Within scalar-relativistic r2SCAN, a two-atom system of uncharged Sc and Ti in free space (lowest potential curve found, separated-atom asymptote set to zero) (remark: not checked against measurements; r2SCAN's free Ti atom has a configuration that isn't the lowest in CCSD(T)) is found to have an interatomic potential energy U(r) at r = 0.8 Å of 177.6 eV, an interatomic potential energy U(r) at r = 0.9 Å of 111.6 eV, an interatomic potential energy U(r) at r = 1 Å of 71.39 eV, an interatomic potential energy U(r) at r = 1.1 Å of 45.12 eV, an interatomic potential energy U(r) at r = 1.2 Å of 28.31 eV and an interatomic potential energy U(r) at r = 1.3 Å of 17.17 eV.
Within scalar-relativistic MP2, a two-atom system of uncharged Li and Tl in free space (lowest potential curve found, separated-atom asymptote set to zero) (remark: not checked against measurements; lacks spin-orbit coupling, which matters here) is found to have an interatomic potential energy U(r) at r = 0.7 Å of 152.9 eV, an interatomic potential energy U(r) at r = 0.8 Å of 97.69 eV, an interatomic potential energy U(r) at r = 0.9 Å of 63.13 eV, an interatomic potential energy U(r) at r = 1 Å of 41.40 eV, an interatomic potential energy U(r) at r = 1.1 Å of 27.65 eV and an interatomic potential energy U(r) at r = 1.2 Å of 18.78 eV.
a two-atom system of uncharged S and Ge in free space (lowest potential curve found, separated-atom asymptote set to zero) was studied in scalar-relativistic MP2 (remark: not checked against measurements), where its interatomic potential energy U(r) at r = 0.2 Å equals 9650.3 eV, its interatomic potential energy U(r) at r = 0.25 Å equals 5995.9 eV, its interatomic potential energy U(r) at r = 0.3 Å equals 3871.0 eV, its interatomic potential energy U(r) at r = 0.35 Å equals 2614.7 eV, its interatomic potential energy U(r) at r = 0.4 Å equals 1844.8 eV and its interatomic potential energy U(r) at r = 0.45 Å equals 1351.8 eV.
an isolated pair of neutral He and Cl atoms (lowest electronic state found, relative to the separate atoms) was studied in scalar-relativistic PBE0 (remark: not checked against measurements), where its interatomic potential energy U(r) at r = 2 Å equals 0.323 eV, its interatomic potential energy U(r) at r = 2.2 Å equals 0.144 eV, its interatomic potential energy U(r) at r = 2.4 Å equals 0.060 eV and its interatomic potential energy U(r) at r = 2.6 Å equals 0.021 eV.
Within scalar-relativistic LDA, a two-atom system of uncharged Ag and Sn in free space (lowest potential curve found, separated-atom asymptote set to zero) (remark: not checked against measurements) is found to have an interatomic potential energy U(r) at r = 1.4 Å of 44.12 eV, an interatomic potential energy U(r) at r = 1.5 Å of 27.63 eV, an interatomic potential energy U(r) at r = 1.6 Å of 16.73 eV, an interatomic potential energy U(r) at r = 1.8 Å of 5.079 eV, an interatomic potential energy U(r) at r = 2 Å of 0.195 eV and an interatomic potential energy U(r) at r = 2.2 Å of -1.759 eV.
Within scalar-relativistic CCSD(T), a two-atom system of uncharged Ne and Xe in free space (lowest potential curve found, separated-atom asymptote set to zero) (remark: the same calculation in r2SCAN missed its lab check on noble gases' repulsion below 80 eV; less sure, as one determinant describes the pair poorly) is found to have an interatomic potential energy U(r) at r = 0.45 Å of 1424.6 eV.
Within scalar-relativistic r2SCAN, a two-atom system of uncharged P and Tl in free space (lowest potential curve found, separated-atom asymptote set to zero) (remark: not checked against measurements; lacks spin-orbit coupling, which matters here) is found to have an interatomic potential energy U(r) at r = 1.6 Å of 9.402 eV, an interatomic potential energy U(r) at r = 1.8 Å of 2.902 eV, an interatomic potential energy U(r) at r = 2 Å of 0.160 eV, an interatomic potential energy U(r) at r = 2.2 Å of -1.187 eV and an interatomic potential energy U(r) at r = 2.4 Å of -1.609 eV.
Within scalar-relativistic Hartree-Fock, a two-atom system of uncharged Ar and Pt in free space (lowest potential curve found, separated-atom asymptote set to zero) (remark: not checked against measurements) is found to have an interatomic potential energy U(r) at r = 0.3 Å of 8121.3 eV, an interatomic potential energy U(r) at r = 0.35 Å of 5457.1 eV, an interatomic potential energy U(r) at r = 0.4 Å of 3777.5 eV, an interatomic potential energy U(r) at r = 0.45 Å of 2668.8 eV, an interatomic potential energy U(r) at r = 0.5 Å of 1931.2 eV and an interatomic potential energy U(r) at r = 0.6 Å of 1082.5 eV.
a two-atom system of uncharged Sr and Bi in free space (lowest potential curve found, separated-atom asymptote set to zero) was studied in scalar-relativistic Hartree-Fock (remark: not checked against measurements; lacks spin-orbit coupling, which matters here), where its interatomic potential energy U(r) at r = 1.8 Å equals 18.20 eV, its interatomic potential energy U(r) at r = 2 Å equals 9.840 eV, its interatomic potential energy U(r) at r = 2.2 Å equals 5.503 eV, its interatomic potential energy U(r) at r = 2.4 Å equals 2.951 eV, its interatomic potential energy U(r) at r = 2.6 Å equals 1.339 eV and its interatomic potential energy U(r) at r = 2.8 Å equals 0.523 eV.
Within scalar-relativistic r2SCAN, a two-atom system of uncharged C and V in free space (lowest potential curve found, separated-atom asymptote set to zero) (remark: not checked against measurements) is found to have an interatomic potential energy U(r) at r = 0.1 Å of 10055.9 eV, an interatomic potential energy U(r) at r = 0.125 Å of 7048.4 eV, an interatomic potential energy U(r) at r = 0.15 Å of 5182.6 eV, an interatomic potential energy U(r) at r = 0.2 Å of 3029.1 eV, an interatomic potential energy U(r) at r = 0.25 Å of 1887.6 eV and an interatomic potential energy U(r) at r = 0.3 Å of 1241.0 eV.
Within scalar-relativistic LDA, a two-atom system of uncharged C and Cr in free space (lowest potential curve found, separated-atom asymptote set to zero) (remark: not checked against measurements) is found to have an interatomic potential energy U(r) at r = 1.4 Å of -4.223 eV.
Within scalar-relativistic ωB97M-V, a two-atom system of uncharged V and Ag in free space (lowest potential curve found, separated-atom asymptote set to zero) (remark: not checked against measurements) is found to have an interatomic potential energy U(r) at r = 1.2 Å of 52.34 eV, an interatomic potential energy U(r) at r = 1.3 Å of 34.26 eV, an interatomic potential energy U(r) at r = 1.4 Å of 22.39 eV, an interatomic potential energy U(r) at r = 1.5 Å of 14.55 eV, an interatomic potential energy U(r) at r = 1.6 Å of 9.409 eV and an interatomic potential energy U(r) at r = 1.8 Å of 3.568 eV.
Within scalar-relativistic LDA, an isolated pair of neutral H and Pt atoms (lowest electronic state found, relative to the separate atoms) (remark: not checked against measurements) is found to have an interatomic potential energy U(r) at r = 0.07 Å of 8431.7 eV, an interatomic potential energy U(r) at r = 0.1 Å of 4795.9 eV, an interatomic potential energy U(r) at r = 0.125 Å of 3275.8 eV, an interatomic potential energy U(r) at r = 0.15 Å of 2337.9 eV, an interatomic potential energy U(r) at r = 0.2 Å of 1295.7 eV and an interatomic potential energy U(r) at r = 0.25 Å of 789.3 eV.
an isolated pair of neutral F and Bi atoms (lowest electronic state found, relative to the separate atoms) was studied in scalar-relativistic MP2 (remark: not checked against measurements), where its interatomic potential energy U(r) at r = 0.35 Å equals 3168.1 eV, its interatomic potential energy U(r) at r = 0.4 Å equals 2228.5 eV, its interatomic potential energy U(r) at r = 0.45 Å equals 1608.4 eV, its interatomic potential energy U(r) at r = 0.5 Å equals 1179.6 eV, its interatomic potential energy U(r) at r = 0.6 Å equals 658.7 eV and its interatomic potential energy U(r) at r = 0.7 Å equals 386.1 eV.
Within scalar-relativistic PBE0, a two-atom system of uncharged Ni and Ba in free space (lowest potential curve found, separated-atom asymptote set to zero) (remark: not checked against measurements) is found to have an interatomic potential energy U(r) at r = 1.3 Å of 33.65 eV, an interatomic potential energy U(r) at r = 1.4 Å of 20.20 eV, an interatomic potential energy U(r) at r = 1.5 Å of 11.64 eV, an interatomic potential energy U(r) at r = 1.6 Å of 6.235 eV, an interatomic potential energy U(r) at r = 1.8 Å of 0.842 eV and an interatomic potential energy U(r) at r = 2 Å of -1.008 eV.
Within scalar-relativistic Hartree-Fock, a two-atom system of uncharged K and Sb in free space (lowest potential curve found, separated-atom asymptote set to zero) (remark: not checked against measurements) is found to have an interatomic potential energy U(r) at r = 0.25 Å of 10051.3 eV, an interatomic potential energy U(r) at r = 0.3 Å of 6648.0 eV, an interatomic potential energy U(r) at r = 0.35 Å of 4488.4 eV, an interatomic potential energy U(r) at r = 0.4 Å of 3158.1 eV, an interatomic potential energy U(r) at r = 0.45 Å of 2300.1 eV and an interatomic potential energy U(r) at r = 0.5 Å of 1727.5 eV.
Within scalar-relativistic r2SCAN, a two-atom system of uncharged Be and Y in free space (lowest potential curve found, separated-atom asymptote set to zero) (remark: not checked against measurements) is found to have an interatomic potential energy U(r) at r = 1.4 Å of 7.820 eV, an interatomic potential energy U(r) at r = 1.5 Å of 5.560 eV, an interatomic potential energy U(r) at r = 1.6 Å of 3.973 eV, an interatomic potential energy U(r) at r = 1.8 Å of 1.948 eV, an interatomic potential energy U(r) at r = 2 Å of 0.430 eV and an interatomic potential energy U(r) at r = 2.2 Å of -0.443 eV.
a two-atom system of uncharged P and Zr in free space (lowest potential curve found, separated-atom asymptote set to zero) was studied in scalar-relativistic LDA (remark: not checked against measurements), where its interatomic potential energy U(r) at r = 1.1 Å equals 69.44 eV, its interatomic potential energy U(r) at r = 1.2 Å equals 43.53 eV, its interatomic potential energy U(r) at r = 1.3 Å equals 27.11 eV, its interatomic potential energy U(r) at r = 1.4 Å equals 16.24 eV, its interatomic potential energy U(r) at r = 1.5 Å equals 8.612 eV and its interatomic potential energy U(r) at r = 1.6 Å equals 3.368 eV.
Within scalar-relativistic r2SCAN, a two-atom system of uncharged Li and Hf in free space (lowest potential curve found, separated-atom asymptote set to zero) (remark: not checked against measurements; lacks spin-orbit coupling, which matters here) is found to have an interatomic potential energy U(r) at r = 0.7 Å of 121.5 eV, an interatomic potential energy U(r) at r = 0.8 Å of 76.44 eV, an interatomic potential energy U(r) at r = 0.9 Å of 48.97 eV, an interatomic potential energy U(r) at r = 1 Å of 31.58 eV, an interatomic potential energy U(r) at r = 1.1 Å of 20.50 eV and an interatomic potential energy U(r) at r = 1.2 Å of 13.47 eV.
a two-atom system of uncharged V and Pt in free space (lowest potential curve found, separated-atom asymptote set to zero) was studied in scalar-relativistic PBE0 (remark: not checked against measurements), where its interatomic potential energy U(r) at r = 0.3 Å equals 9974.5 eV, its interatomic potential energy U(r) at r = 0.35 Å equals 6655.6 eV, its interatomic potential energy U(r) at r = 0.4 Å equals 4540.4 eV, its interatomic potential energy U(r) at r = 0.45 Å equals 3182.8 eV, its interatomic potential energy U(r) at r = 0.5 Å equals 2295.8 eV and its interatomic potential energy U(r) at r = 0.6 Å equals 1262.8 eV.
Within scalar-relativistic LDA, a two-atom system of uncharged Li and Mn in free space (lowest potential curve found, separated-atom asymptote set to zero) (remark: not checked against measurements) is found to have an interatomic potential energy U(r) at r = 2.2 Å of -0.666 eV and an interatomic potential energy U(r) at r = 2.4 Å of -0.740 eV.
Within scalar-relativistic PBE0, a two-atom system of uncharged Li and Ga in free space (lowest potential curve found, separated-atom asymptote set to zero) (remark: not checked against measurements) is found to have an interatomic potential energy U(r) at r = 2.2 Å of -0.507 eV.
a two-atom system of uncharged Be and Al in free space (lowest potential curve found, separated-atom asymptote set to zero) was studied in scalar-relativistic r2SCAN (remark: not checked against measurements), where its interatomic potential energy U(r) at r = 0.6 Å equals 107.2 eV, its interatomic potential energy U(r) at r = 0.7 Å equals 66.60 eV, its interatomic potential energy U(r) at r = 0.8 Å equals 43.96 eV, its interatomic potential energy U(r) at r = 0.9 Å equals 30.56 eV, its interatomic potential energy U(r) at r = 1 Å equals 21.99 eV and its interatomic potential energy U(r) at r = 1.1 Å equals 16.03 eV.
Within scalar-relativistic r2SCAN, a two-atom system of uncharged Li and Cu in free space (lowest potential curve found, separated-atom asymptote set to zero) (remark: not checked against measurements) is found to have an interatomic potential energy U(r) at r = 0.7 Å of 63.87 eV, an interatomic potential energy U(r) at r = 0.8 Å of 37.53 eV, an interatomic potential energy U(r) at r = 0.9 Å of 22.40 eV, an interatomic potential energy U(r) at r = 1 Å of 13.62 eV, an interatomic potential energy U(r) at r = 1.1 Å of 8.372 eV and an interatomic potential energy U(r) at r = 1.2 Å of 5.080 eV.
Within scalar-relativistic PBE0, an isolated pair of neutral S and Pd atoms (lowest electronic state found, relative to the separate atoms) (remark: not checked against measurements) is found to have an interatomic potential energy U(r) at r = 0.25 Å of 7910.8 eV, an interatomic potential energy U(r) at r = 0.3 Å of 5245.6 eV, an interatomic potential energy U(r) at r = 0.35 Å of 3645.4 eV, an interatomic potential energy U(r) at r = 0.4 Å of 2547.4 eV, an interatomic potential energy U(r) at r = 0.45 Å of 1822.1 eV and an interatomic potential energy U(r) at r = 0.5 Å of 1338.5 eV.
Within scalar-relativistic Hartree-Fock, a two-atom system of uncharged Cs and Pt in free space (lowest potential curve found, separated-atom asymptote set to zero) (remark: not checked against measurements) is found to have an interatomic potential energy U(r) at r = 0.9 Å of 560.5 eV, an interatomic potential energy U(r) at r = 1 Å of 354.7 eV and an interatomic potential energy U(r) at r = 1.1 Å of 224.7 eV.
Within scalar-relativistic MP2, a two-atom system of uncharged Be and I in free space (lowest potential curve found, separated-atom asymptote set to zero) (remark: not checked against measurements; the basis may hold a barely bound electron too tightly) is found to have an interatomic potential energy U(r) at r = 0.3 Å of 1740.3 eV.
Within scalar-relativistic ωB97M-V, a two-atom system of uncharged Cu and Ta in free space (lowest potential curve found, separated-atom asymptote set to zero) (remark: not checked against measurements) is found to have an interatomic potential energy U(r) at r = 0.35 Å of 7516.8 eV, an interatomic potential energy U(r) at r = 0.4 Å of 5054.5 eV, an interatomic potential energy U(r) at r = 0.45 Å of 3521.8 eV, an interatomic potential energy U(r) at r = 0.5 Å of 2522.2 eV, an interatomic potential energy U(r) at r = 0.6 Å of 1348.6 eV and an interatomic potential energy U(r) at r = 0.7 Å of 729.3 eV.
a two-atom system of uncharged Ga and Mo in free space (lowest potential curve found, separated-atom asymptote set to zero) was studied in scalar-relativistic MP2 (remark: not checked against measurements), where its interatomic potential energy U(r) at r = 1 Å equals 141.3 eV, its interatomic potential energy U(r) at r = 1.1 Å equals 90.93 eV, its interatomic potential energy U(r) at r = 1.2 Å equals 58.89 eV, its interatomic potential energy U(r) at r = 1.3 Å equals 38.47 eV, its interatomic potential energy U(r) at r = 1.4 Å equals 24.55 eV and its interatomic potential energy U(r) at r = 1.5 Å equals 15.67 eV.
a two-atom system of uncharged Mo and Ba in free space (lowest potential curve found, separated-atom asymptote set to zero) was studied in scalar-relativistic LDA (remark: not checked against measurements), where its interatomic potential energy U(r) at r = 2.4 Å equals -1.315 eV and its interatomic potential energy U(r) at r = 2.6 Å equals -1.375 eV.
a two-atom system of uncharged Cu and Ge in free space (lowest potential curve found, separated-atom asymptote set to zero) was studied in scalar-relativistic Hartree-Fock (remark: not checked against measurements), where its interatomic potential energy U(r) at r = 0.6 Å equals 807.9 eV, its interatomic potential energy U(r) at r = 0.7 Å equals 467.5 eV, its interatomic potential energy U(r) at r = 0.8 Å equals 278.6 eV, its interatomic potential energy U(r) at r = 0.9 Å equals 167.8 eV, its interatomic potential energy U(r) at r = 1 Å equals 98.81 eV and its interatomic potential energy U(r) at r = 1.1 Å equals 59.36 eV.
Within scalar-relativistic r2SCAN, a two-atom system of uncharged N and Ta in free space (lowest potential curve found, separated-atom asymptote set to zero) (remark: not checked against measurements; lacks spin-orbit coupling, which matters here) is found to have an interatomic potential energy U(r) at r = 0.8 Å of 132.0 eV, an interatomic potential energy U(r) at r = 0.9 Å of 73.89 eV, an interatomic potential energy U(r) at r = 1 Å of 40.21 eV, an interatomic potential energy U(r) at r = 1.1 Å of 20.36 eV, an interatomic potential energy U(r) at r = 1.2 Å of 8.443 eV and an interatomic potential energy U(r) at r = 1.3 Å of 1.201 eV.